Crystal & Symmetry & System & Theory & Remark & Exfoliation energy in HSE06+MBD-FI [meV/Å²] \\
\hline
Na$_2$SnO$_6$H$_6$ & R$\bar{3}$, No. 148 & scheme: MBD-FI, parts: layers & HSE06+MBD-FI (on r²SCAN+rVV10's structures) & unreliable with an alkali metal & 36.7 \\
Co3Si4O10(OH)2 & P-1 & scheme: MBD-FI, parts: layers & HSE06+MBD-FI (on r²SCAN+U+rVV10's structures) & - & 10.0 \\
Zr2TeI2 & P63/mmc & scheme: MBD-FI, parts: layers & HSE06+MBD-FI & - & 18.8 \\
CoHPO$_3$·H$_2$O & Ama2, No. 40 & scheme: MBD-FI, parts: layers & HSE06+MBD-FI (on r²SCAN+U+rVV10's structures) & - & 10.2 \\
V$_7$CH$_3$Se$_{14}$ & P3, No. 143 & scheme: MBD-FI, parts: layers & HSE06+MBD-FI (on r²SCAN+rVV10's structures) & - & 12.7 \\
Ta$_5$O$_{11}$Cl$_2$ & Amm2, No. 38 & scheme: MBD-FI, parts: layers & HSE06+MBD-FI (on r²SCAN+D4's structures) & - & 8.5 \\
portlandite CaO$_2$H$_2$ & - & scheme: MBD-FI, parts: layers & HSE06+MBD-FI (on r²SCAN+rVV10's structures) & - & 34.8 \\
Co$_2$O$_3$ & C2/c, No. 15 & scheme: MBD-FI, parts: layers & HSE06+MBD-FI (on r²SCAN+U+rVV10's structures) & - & 15.2 \\
CuN$_2$O$_6$ & P2$_1$/c, No. 14 & scheme: MBD-FI, parts: layers & HSE06+MBD-FI (on r²SCAN+U+rVV10's structures) & - & 11.8 \\
Li$_2$H$_4$TeO$_6$ & C2/m, No. 12 & scheme: MBD-FI, parts: layers & HSE06+MBD-FI (on r²SCAN+D4's structures) & unreliable with an alkali metal & 87.4 \\
BiS$_2$ & C2/m, No. 12 & scheme: MBD-FI, parts: layers & HSE06+MBD-FI (on r²SCAN+rVV10's structures) & - & 31.2 \\
Sn2TeSe & Pmc21 & scheme: MBD-FI, parts: layers & HSE06+MBD-FI (on r²SCAN+rVV10's structures) & - & 32.1 \\
LiSbSeS & Pnma & scheme: MBD-FI, parts: layers & HSE06+MBD-FI (on r²SCAN+rVV10's structures) & unreliable with an alkali metal & 59.2 \\
SbPO$_4$ & P2$_1$/m, No. 11 & scheme: MBD-FI, parts: layers & HSE06+MBD-FI (on r²SCAN+rVV10's structures) & - & 23.1 \\
AlO(OH) & Cmc21 & scheme: MBD-FI, parts: layers & HSE06+MBD-FI (on r²SCAN+rVV10's structures) & - & 55.3 \\
NbTeI & C2/m, No. 12 & scheme: MBD-FI, parts: layers & HSE06+MBD-FI (on r²SCAN+D4's structures) & - & 15.8 \\